DFT results

Compound; Functional; net magnetization [μB/atom]
δ-O3SiSr; r2SCAN; 0.00